First-principles data

crystal & case & theory & remark & cell length a [Å] & c-axis lattice constant [Å] \\
\hline
planar-constrained hexagonal h-Al0.75Sc0.25N with 16.7% of the cations replaced by Ga & 0% biaxial strain relative to the wurtzite phase's (0001) plane, one Al28Sc12Ga8N48 SQS cell & DFT-LDA & not checked against measurements & 3.207 & 4.494 \\